Calculated properties

[transition-state theory on HSE06-D3(BJ)//r2SCAN+rVV10 (no better than guessing on published processes)] Cu2O(100) (native Cu oxide model, 5.6 bridging OH/nm²) vs. a-HfO2 (6.7 OH/nm²), initial uptake of tetrakis(tert-butoxo)hafnium with no inhibitor, precursor partial pressure 10 Pa (remark: r2SCAN+rVV10 missed its lab check on sticking probabilities; first steps on ideal surfaces, not a film's selectivity; one patch of a glass that a learned potential made; this approach missed its lab check on selectivity): log10 of the uptake rate on oxidised Cu over that on HfO2 (150 °C) = 0.0, log10 of the uptake rate on oxidised Cu over that on HfO2 (250 °C) = 0.0, log10 of the uptake rate on oxidised Cu over that on HfO2 (350 °C) = -0.7